DFT results

(110) face of Si with one Si–H bond per top-layer atom, ordered monolayer of the alkyne C8H6 (Si-H* + R-C≡CH → Si-CH=CHR*, R = phenyl), 3.19 molecules/nm², 2 per cell by rev-vdW-DF2 (remark: this kind of calculation missed its lab check; such changes were mostly too negative) → Φ$_{coated}$ − Φ$_{uncoated}$ (step in E$_{vac}$ at zero band bending) -0.66 eV
amorphous In-Ga oxide (In:Ga = 1:5), O atom (bonded to 1 In and 2 Ga; 3.06 Å from the defect) at an O vacancy holding two H (charge +2; as one H on metal and a hydroxyl; the missing O was bonded to 3 Ga; nearest metals Ga at 1.8 Å, Ga at 2.1 Å, Ga at 2.1 Å, Ga at 3.1 Å and Ga at 3.6 Å) by r²SCAN (remark: such values missed their lab check; a learned potential made the glass) → electric quadrupole coupling constant C_Q of the O-17 nucleus 5.45 MHz, asymmetry parameter η of the electric field gradient tensor 0.31
amorphous In-Zn-O with In:Zn = 1:3, O atom (bonded to 1 In and 3 Zn; 3.45 Å from the defect) at an O vacancy with one H 3.9 Å away (charge -1; as H on metal; the missing O was bonded to 1 In and 3 Zn; the metals nearest to the vacant site are Zn at 1.5 Å, Zn at 1.7 Å, Zn at 1.8 Å, Zn at 2.6 Å and Zn at 2.9 Å) by HSE06 on r2SCAN geometries (remark: such values missed their lab check; a learned potential made the glass; metals trap two of the electrons, and in HSE06 such forms are almost never as stable as charge +1) → electric quadrupole coupling constant C_Q of the O-17 nucleus -3.73 MHz
Ru (#225), constant hydrostatic P = −2 GPa, tension ∥ [111], other σ$_{ij}$ relaxed, σ and ε referenced to the state under P alone by r²SCAN (remark: past the first instability in r2SCAN) → shortest Ru–Ru bond length at peak stress among bonds present in the unstrained crystal 2.62 Å, longest Ru–Ru bond length at peak stress (bonds as defined in the unstrained crystal) 2.98 Å
beta-Ga2O3 (C2/m), Ca on Ga's site next to Mg on Ga's site, in its lowest form at each charge by r²SCAN (remark: not checked against measurements) → algebraically smallest eigenvalue of P$_{ij}$, the elastic dipole tensor, in the 0 charge state (positive if the crystal expands) 6.2 eV, second-largest principal component of the elastic dipole tensor for charge state 0 (positive if the defect expands the lattice) 20.9 eV, highest principal component of the elastic dipole tensor, P$_{max}$ (charge state 0, positive for expansion of the host) 24.6 eV
the reaction SiH3Cl* → SiH3* + Cl* on Si-terminated NbSi2(10-12) precovered with 9.1 Cl per nm², 1.53 nm² cell by harmonic transition-state theory on RPBE//rev-vdW-DF2 (remark: the layer has a lower arrangement that the search missed; the barrier may be too high, as the path starts above the reactants' lowest state; the surface itself rearranges; counts from the reactant's rearranged layer; the top may be too high, as its layer is in a higher form than the reactant's; the search may have missed a lower arrangement of the layer; may include a further rebuilding of the surface) → base-10 logarithm of the reaction probability per incident gas molecule at 300 °C, if not blocked by the layer -34.3
TiN (#225), ordered alloy formed by replacing 1 out of every 8 N atoms with P, neutral Ti8N7P cell of symmetry Fm-3m by GGA-PBEsol → lattice constant a$_{avg}$ expressed for the parent unit cell 4.310 Å
amorphous In-Ga-Zn-O (In:Ga:Zn = 2:1:2), Ga atom (bonded to 4 O; 3.53 Å from the defect) at an O vacancy (charge 0; the missing O was bonded to 2 In and 1 Zn; nearest metals In at 1.9 Å, Zn at 2.3 Å, Zn at 2.6 Å, In at 2.7 Å and Zn at 3.2 Å) by r²SCAN (remark: such values missed their lab check; a learned potential made the glass; it may ionize in a larger cell) → nuclear quadrupole coupling constant C_Q of ⁷¹Ga 10.9 MHz, asymmetry parameter η of the electric field gradient tensor 0.44
amorphous In-Zn-O with In:Zn = 2:1, O atom (bonded to 3 In and 1 Zn; 2.73 Å from the defect) at an O vacancy holding one H (charge -1; as H on metal; the missing O was bonded to 3 In; nearest metals In at 1.8 Å, In at 2.1 Å, In at 2.7 Å, In at 3.5 Å and In at 3.6 Å) by HSE06 on r2SCAN geometries (remark: such values missed their lab check; a learned potential made the glass; it may ionize in a larger cell; metals trap two of the electrons, and in HSE06 such forms are almost never as stable as charge +1) → electric quadrupole coupling constant C_Q of the O-17 nucleus -2.30 MHz
AlEt3 adsorbed on hydroxylated bixbyite Y2O3(111), with 3.1 bridging OH per nm², coverage 0.52 per nm², intact by ωB97M-V//r2SCAN+rVV10 (remark: not checked against measurements; counts from the monomer, though the vapour can be largely dimers) → adsorption energy, negative when adsorption is favourable -2.94 eV
zinc-blende GaAs (#216), complex formed by an As-on-Ga antisite and a C dopant on an As site (As$_{Ga}$–C$_{As}$), charge -1, atom: C with 1 As at 2.05 Å and 3 Ga at 2.05 to 2.08 Å, part of the defect by HSE06 ΔSCF on r2SCAN geometries (remark: such values missed their lab check; one k-point can split like atoms by about 0.3 eV) → C 1s core-level binding energy shift relative to substitutional C on the As site in charge state -1 -0.04 eV
elementary step Mo(NH)I* → Mo(HI)N* on β-Mo$_{2}$N(001) with Mo/N termination by harmonic transition-state theory on optB88-vdW//rev-vdW-DF2 (remark: the same calculation in rev-vdW-DF2 missed its lab check on barriers; the program warned about an electronic state; a lower path, on which other bonds change too, may exist) → decadic logarithm of the forward rate coefficient in s⁻¹ at 200 °C -17.6, decadic logarithm of the forward rate coefficient in s⁻¹ at 300 °C -12.2, decadic logarithm of the forward rate coefficient in s⁻¹ at 400 °C -8.4
CH$_{2}$NH* → CHNH* + H* on η2-CuAl(001) (Al/Cu-terminated, axis convention b < c < a) by harmonic transition-state theory on rev-vdW-DF2 (remark: this method missed its lab check on barriers) → decadic logarithm of the forward rate coefficient in s⁻¹ at 200 °C 7.1, decadic logarithm of the forward rate coefficient in s⁻¹ at 300 °C 8.2, decadic logarithm of the forward rate coefficient in s⁻¹ at 400 °C 9.0, base-10 logarithm of the per-site reverse rate constant in s⁻¹ at 300 °C and unit coverages 10.8, log₁₀ of the surface reaction probability per collision from the gas phase at 300 °C 0.0
amorphous In-Ga-Zn-O (In:Ga:Zn = 3:2:1), Ga atom (bonded to 5 O; 3.77 Å from the defect) at interstitial H (charge -1; as H on metal; nearest metals Zn at 1.7 Å, Zn at 1.8 Å, Ga at 3.1 Å, Zn at 3.1 Å and Ga at 3.2 Å) by r²SCAN (remark: not checked against measurements; a learned potential made the glass; usually not the lowest form at this charge; without the cell's charged background, about 0.2 eV higher per unit of positive charge; with the core hole its sign may differ) → initial-state gallium 1s core-electron binding energy minus its mean value in the film without defects -0.12 eV, initial-state ΔBE(Ga 1s) vs. the same atom without the defect -0.11 eV
bare WC(0001), ending in W, ordered monolayer of the phosphonic acid C8H19O3P (R-PO(OH)2 → RPO3H* + ½ H2, R = octyl), 3.42 molecules per nm², 1 per cell by optB88-vdW on rev-vdW-DF2 geometries (remark: not checked against measurements; noisy by about 0.05 eV) → substrate workfunction (WF) before SAM deposition 5.07 eV
Cr-substituted GaN in the layered hexagonal phase, kept flat, with Cr at 8.33% cation-site occupancy, fully relaxed Ga$_{44}$Cr$_{4}$N$_{48}$ supercell, one special quasi-random structure by HSE06 on r2SCAN+rVV10 geometries (remark: not checked against measurements) → energy referenced to the wurtzite polymorph 403.4 meV per formula unit